Calculated properties

We ran PET-OMat-S (machine-learned potential) on a neutral missing tellurium atom ($\mathrm{V_{Te}}$) (6-fold site) in GeSb$_4$Te$_4$ (space group P$\bar{3}$m1) (36-site supercell, all Δμ = 0 relative to the elemental phases) and found that its formation enthalpy is 1.74 eV.